Task: estimate the rev-vdW-DF2//r2SCAN+rVV10 result for the reaction Mo(PhEt)2 → C16H19Mo* + H* (by C-H scission, with the H going to the surface's N; Mo(PhEt)2 = bis(ethylbenzene)molybdenum) on bare TiN(100) (1.16 nm² cell) (remark: r2SCAN+rVV10 missed its lab check on barriers; crowded by its periodic images).
Answer: activation barrier relative to the adsorbed state 1.17 eV

Task: estimate the ωB97M-V//r2SCAN+rVV10 result for the reaction HfCp2Me2 → Hf(C5H5)2Me* + Me* (opening one of the surface's Si-Si bonds; HfCp2Me2 = bis(cyclopentadienyl)dimethylhafnium) on dimerized Si(100)-(2×1) surface saturated with one H atom per dimer atom (lateral cell area: 1.18 nm²) (remark: r2SCAN+rVV10 missed its lab check on barriers; a lower path may exist).
Answer: activation barrier relative to the adsorbed state 2.17 eV and transition-state level, with the zero of energy at the separated reactants 1.49 eV

Task: estimate the rev-vdW-DF2//r2SCAN+rVV10 result for the ligand transfer F* + Al(CH3)3 → CH3* + AlF(CH3)2, which hands CH3 to a top Hf atom (originally bonded to 6 F) on HfF₄(100) surface (lateral cell area of 1.52 nm²) (remark: r2SCAN+rVV10 missed its lab check on barriers; a higher saddle may lie on the way).
Answer: Ea from the adsorbed state 0.16 eV, relative energy of the transition state, with the separated reactants as zero -1.00 eV, Ea,rev (from the adsorbed products) 0.38 eV and overall activation barrier including product desorption (maximum energy increase from any state to a subsequent one) 1.58 eV

Task: estimate the r2SCAN+rVV10 result for the reaction SiH4(g) + H* → SiH3* + H2(g) (exchange with a surface group; the molecule's Si atom gives one of its own H atoms to the leaving group, and takes the surface's) at a surface Si atom on hydrogen-passivated silicon (001) 2×1 surface with one buried Ge atom just under the reaction site (2.36 nm² slab cell) (remark: not checked against measurements; a lower path may exist).
Answer: Ea from the adsorbed state 2.39 eV, ΔE‡ measured from the infinitely separated reactants 2.20 eV, activation energy of the reverse reaction starting from the adsorbed products 2.39 eV and effective energy barrier including the desorption step (largest climb from any state to any later state) 2.39 eV

Task: estimate the optB88-vdW//r2SCAN+rVV10 result for the reaction C6H17N2Si* + H2O → SiMe2(NMe2)2 + OH* at a full inhibitor layer of bis(dimethylamino)dimethylsilane (bound by SiMe2(NMe2)2 → SiC6H17N2* + ½ H2; 1.9 per nm²) on clean ruthenium (0001) surface (lateral cell area: 1.57 nm²) (remark: r2SCAN+rVV10 missed its lab check on layers' densities and losses; the reference surface relaxed to a lower form).
Answer: activation barrier relative to the adsorbed state 0.87 eV, transition-state level, with the zero of energy at the separated reactants 0.49 eV, reaction energy to the adsorbed products, relative to the separated reactants -0.25 eV, overall reaction energy, separated reactants to separated products 0.63 eV and by-product desorption energy 0.88 eV

Q: What does optB88-vdW//r2SCAN+rVV10 give for the reaction SiMe2(nBu)(NMe2) → C8H20NSi* + H* (by C-H scission; SiMe2(nBu)(NMe2) = butyl(dimethylamino)dimethylsilane) on clean copper (111) surface (lateral cell area: 1.48 nm²) (remark: r2SCAN+rVV10 missed its lab check on barriers; a lower path may exist)?
A: The activation barrier relative to the adsorbed state is 1.39 eV and the transition-state level, with the zero of energy at the separated reactants is 0.25 eV.

Task: estimate the HSE06-D3(BJ)//r2SCAN+rVV10 result for the reaction O-H* + Hf(OtBu)4 → O-Hf(OtBu)3* + tBuOH (Hf(OtBu)4 = tetrakis(tert-butoxo)hafnium) at a full inhibitor layer of aniline (bound by aniline + OH* → C6H6N* + H2O; 4.2 per nm²), less one molecule per cell, on amorphous HfO₂ surface bearing 6.7 OH groups per nm² (lateral cell area: 1.19 nm²) (remark: not checked against measurements; a surface atom is drawn up, over an unknown barrier; an unconfirmed saddle; crowded by its periodic images; one patch of a glass that a learned potential made).
Answer: activation barrier relative to the adsorbed state 1.70 eV

Q: What does RPBE//r2SCAN+rVV10 give for the reaction In(CH3)3(g) + NH2* → NH(In(CH3)2)* + CH4(g) (exchange with a surface group; the two bonds swap partners) at a surface Ga atom on otherwise adsorbate-free GaN(101̄0) surface (H bonded to a neighbouring N, A = 1.32 nm² per cell) (remark: not checked against measurements; a lower path may exist; other bonds change too)?
A: The energy barrier measured from the start of the path is 2.16 eV, the ΔE‡ measured from the infinitely separated reactants is 1.36 eV and the activation energy of the reverse reaction starting from the adsorbed products is 2.65 eV.

Task: estimate the RPBE//r2SCAN+rVV10 result for the reaction SiH2Cl* + H* → SiH2* + HCl(g) (elimination from an adsorbed fragment; the group's Cl leaves with the other site's H, and its Si atom bonds to that site) at two neighbouring atoms of a step's edge (C-SiH2Cl and C-H) on otherwise H-covered 4H-SiC(0001) with bilayer steps (2.62 nm² cell) (remark: not checked against measurements; a higher saddle may lie on the way; the reference surface relaxed to a lower form; the saddle covers only part of the step).
Answer: E_act 3.13 eV and activation energy of the reverse reaction starting from the adsorbed products 0.44 eV

Q: What does HSE06-D3(BJ)//r2SCAN+rVV10 give for the reaction O-H* + O-SiHCl2* → (O)2SiHCl* + HCl (later ligand exchange; following O-H* + SiHCl3 → O-SiHCl2* + HCl; the grafted Si is bonded to one O of the surface) on amorphous SiO₂ with 4.1 OH groups per square nanometer (1.45 nm² slab cell) (remark: r2SCAN+rVV10 missed its lab check on barriers; one patch of a glass that a learned potential made)?
A: The E_act is 1.13 eV, the activation energy of the reverse reaction starting from the adsorbed products is 1.12 eV and the effective energy barrier including the desorption step (largest climb from any state to any later state) is 1.13 eV.

Task: estimate the rev-vdW-DF2//r2SCAN+rVV10 result for the reaction Si3H8(g) → Si2H5* + SiH3* (dissociative adsorption) at the two atoms of one dimer (bare Ge and bare Ge) on otherwise Cl-covered Ge(001)-2×1 (2.56 nm² cell) (remark: r2SCAN+rVV10 missed its lab check on barriers; one fragment hasn't reached its own site).
Answer: Ea from the adsorbed state 0.34 eV, ΔE‡ measured from the infinitely separated reactants -0.47 eV and overall activation energy, largest rise from any state to a later one 0.34 eV

Task: estimate the r2SCAN+rVV10 result for the reaction C2H3O* → CH3* + CO* at a full inhibitor layer of acetic acid (bound by AcOH → C2H3O* + O* + ½ H2; 3.9 per nm²) on clean molybdenum (110) surface (lateral cell area: 1.54 nm²) (remark: this method missed its lab check on layers' densities and losses).
Answer: ΔE‡ 1.35 eV

Task: estimate the rev-vdW-DF2//r2SCAN+rVV10 result for the reaction C2H5O* → C2H4O + H* at a full inhibitor layer of ethanol (bound by EtOH → C2H5O* + ½ H2; 6.7 per nm²) on clean tungsten (110) surface (lateral cell area: 1.48 nm²) (remark: r2SCAN+rVV10 missed its lab check on layers' densities and losses).
Answer: ΔE‡ 0.75 eV, reaction energy to the adsorbed products 0.16 eV, E_rxn, separated final state 1.34 eV and by-product desorption energy 1.18 eV

Q: What does PBE0-D3(BJ) on r2SCAN+rVV10 geometries give for the reaction Si-O + H2S → Si-SH + H-O of one molecule with one Si-O bond in methyl-terminated OSG (SiCOH) with Me/Si ≈ 0.67 (Si₂₇C₁₈O₄₅H₅₄ cell) (at one 1.64 Å bond selected for a low product energy, attacked Si coordinated by 3 O and 1 C, leaving O by 2 Si, Si–O–Si angle 134°) (remark: barely checked against measurements; the glass is a bond-switching model; probably about 0.2 eV too low, to judge by coupled cluster on molecules)?
A: The reaction barrier measured from the molecule's most stable state beside the bond is 2.02 eV.

Task: estimate the HSE06-D3(BJ)//r2SCAN+rVV10 result for the reaction N-ZrCl3* + NH3 → N-ZrCl2(NH2)* + HCl (co-reactant's ligand exchange; following N-H* + ZrCl4 → N-ZrCl3* + HCl; the grafted Zr is bonded to one N and three NH2 of the surface) on β-Si₃N₄(0001) with mixed NH₂ (6.0 per nm²) and NH (6.0 per nm²) termination (1.50 nm² slab cell) (remark: r2SCAN+rVV10 missed its lab check on barriers; the saddle may be that of another motion).
Answer: Ea from the adsorbed state 1.43 eV, ΔE‡ measured from the infinitely separated reactants 0.93 eV, reverse activation barrier with an intermediate as starting state 1.21 eV and effective energy barrier including the desorption step (largest climb from any state to any later state) 1.88 eV

Task: estimate the ωB97M-V//r2SCAN+rVV10 result for the reaction O-H* + Ru(EtCp)(NC4H4) → O-Ru(NC4H4)* + EtCpH (Ru(EtCp)(NC4H4) = (ethylcyclopentadienyl)(pyrrolyl)ruthenium) on amorphous Al₂O₃ surface bearing 7.2 OH groups per nm² (lateral cell area: 1.11 nm²) (remark: r2SCAN+rVV10 missed its lab check on barriers; a lower path may exist; one patch of a glass that a learned potential made; the slab has a lower form).
Answer: activation barrier relative to the adsorbed state 2.83 eV and transition-state level, with the zero of energy at the separated reactants 0.74 eV

Task: estimate the RPBE//r2SCAN+rVV10 result for the reaction HfCl3* → HfCl2* + Cl* (further dissociation; following HfCl4 → HfCl3* + Cl*; the grafted Hf is bonded to two O of the surface) on bare monoclinic ZrO2(-111) (1.33 nm² cell) (remark: not checked against measurements).
Answer: E_act 0.80 eV and reverse activation energy 0.06 eV

Q: What does r2SCAN+rVV10 give for the reaction C2H5O* → C2H4O + H* at a full inhibitor layer of ethanol (bound by EtOH + OH* → C2H5O* + H2O; 3.4 per nm²) on amorphous WO3 with 4.1 OH per nm² (a model of tungsten's native oxide) (1.46 nm² cell) (remark: this method missed its lab check on layers' densities and losses; may be too low, as electrons probably enter the slab's coarsely sampled conduction band; one patch of a glass that a learned potential made)?
A: The ΔE‡ is 2.19 eV, the reaction energy to the adsorbed products is 2.05 eV, the E_rxn, separated final state is 3.06 eV and the by-product desorption energy is 1.01 eV.

Task: estimate the RPBE//r2SCAN+rVV10 result for the ligand transfer F* + TiCl4 → Cl* + TiFCl3, which hands Cl to a top Ga atom (originally bonded to 5 F) on GaF3(01-12) at its fivefold site (2.01 nm² cell) (remark: r2SCAN+rVV10 missed its lab check on barriers; no saddle was found; the ligand ends on another atom).
Answer: Ea from the adsorbed state -0.59 eV and overall activation barrier including product desorption (maximum energy increase from any state to a subsequent one) 0.41 eV

Task: estimate the rev-vdW-DF2 on r2SCAN+rVV10 geometries result for the reaction Ta-O + H2 → Ta-H + H-O of one molecule with one Ta-O bond in amorphous Ta₂O₅ network (at the bond site of the lowest-energy saddle point identified) (remark: barely checked against measurements; a learned potential made the glass; probably about 0.2 eV too low, to judge by coupled cluster on molecules; the search is unsure in glasses with a metal; reducing the cations instead may be far more favourable; the attacked bond doesn't fully break).
Answer: reaction barrier measured from the molecule's most stable state beside the bond 0.70 eV

Task: estimate the rev-vdW-DF2//r2SCAN+rVV10 result for the reaction B (adatom) + Si (top layer) → B (top layer) + Si (adatom) (an adatom's exchange into the top layer) on Si₀.₅Ge₀.₅ (001) 2x1, clean, fully strained to Si, in-plane strain −2.0% (2.36 nm² slab cell) (remark: not checked against measurements; one random arrangement of the alloy).
Answer: E_act 0.62 eV and reverse activation energy 1.16 eV

Task: estimate the RPBE//r2SCAN+rVV10 result for the reaction Cl* + H* → HCl (ligand's removal by adsorbed hydrogen; following HCl → Cl* + H*) on adsorbate-free Ir(111) (1.02 nm² slab cell) (remark: not checked against measurements).
Answer: E_act 0.90 eV, activation energy of the reverse reaction starting from the adsorbed products 0.07 eV and effective energy barrier including the desorption step (largest climb from any state to any later state) 0.90 eV

Q: What does r2SCAN+rVV10 give for the reaction H* + H* → H2(g) (recombinative desorption) at neighbouring atoms of two dimers in one row (Ge-H and Ge-H) on Ge₀.₈₇₅Sn₀.₁₂₅(001) 2×1, H-covered, strained to Ge, −1.9% (2.56 nm² slab cell) (remark: this method missed its lab check on barriers; one random arrangement of the alloy)?
A: The E_act is 1.49 eV and the activation energy of the reverse reaction starting from the adsorbed products is 0.07 eV.

Task: estimate the HSE06-D3(BJ)//r2SCAN+rVV10 result for the reaction Cl* + H* → HCl(g) (recombinative desorption) at the two atoms of one dimer (Si-Cl and Si-H) on otherwise clean Si(001)-2×1, with one Sn atom in the nearest like top site that isn't bonded to the site (2.36 nm² cell) (remark: r2SCAN+rVV10 missed its lab check on barriers; no saddle was found).
Answer: E_act 2.81 eV

Task: estimate the r2SCAN on r2SCAN+rVV10 geometries result for the reaction Si-N + NH3 → Si-NH2 + H-N of one molecule with one Si-N bond in silicon-rich hydrogenated amorphous silicon nitride (SiN:H) with 13% H (modelled as Si52N56H16) (at one 1.71 Å bond picked as typical, with the attacked Si bonded to 1 H and 3 N, and the leaving N to 3 Si at angles of 115° and 118° to the bond) (remark: barely checked against measurements; the glass is a bond-switching model; other bonds change too; probably about 0.2 eV too low, to judge by coupled cluster on molecules; includes the molecule's move from another atom, where it may react more easily; the attacked bond doesn't fully break).
Answer: reaction barrier measured from the molecule's most stable state beside the bond 2.37 eV

Task: estimate the ωB97M-V//r2SCAN+rVV10 result for the reaction N-H* + AlMe2(OiPr) → N-AlMe(OiPr)* + CH4 (first ligand exchange) on AlN(10-10), with one NH2 on each top Al and one H on each top N (0.93 nm² cell) (remark: r2SCAN+rVV10 missed its lab check on barriers; a higher saddle may lie on the way; other bonds change too).
Answer: Ea from the adsorbed state 1.37 eV, ΔE‡ measured from the infinitely separated reactants -0.41 eV and activation energy of the reverse reaction starting from the adsorbed products 2.28 eV

Q: What does RPBE//r2SCAN+rVV10 give for the reaction BH3(g) → BH2* + H* (dissociative adsorption; BH2 goes to the Ge atom and H to the Sn atom) at neighbouring atoms of two dimers in one row (bare Ge and bare Sn) on bare germanium (001) wafer surface, 2×1 reconstructed (2.56 nm² slab cell) (remark: r2SCAN+rVV10 missed its lab check on barriers; a higher saddle may lie on the way)?
A: The Ea from the adsorbed state is 1.01 eV, the ΔE‡ measured from the infinitely separated reactants is 0.14 eV and the reverse activation energy is 0.25 eV.